| Formula | Symmetry | Functional | Debye temperature from elastic wave velocities [K] |
|---|---|---|---|
| La3YCu4S4Te4 | P1 | DFT-HSE06 | 266.4 |